Compound; Symmetry; Functional; Remark; Bulk modulus [GPa]
Hf3V; Fm-3m; DFT (r2SCAN); doubtful: the cell is unstable against strain in DFT; 130
SrNi2Si; Pmmn; DFT-PBEsol; -; 77
BaPdAg2In4; R-3m; DFT-PBEsol; -; 57
ordered Al0.5In0.25Ga0.25Te0.25Se0.75; Pm; PET-MAD-S 1.6+D3(BJ) (machine-learned potential); -; 24
ordered Mg0.25Hg0.25Zn0.5Se; Cm; DFT (r2SCAN); -; 56
PtCu6; I4/mmm; PET-OMat-S (machine-learned potential); -; 154
La6RhCo2; P-31m; DFT-PBEsol; -; 24
GaAlS3; R3c; DFT-PBEsol; -; 101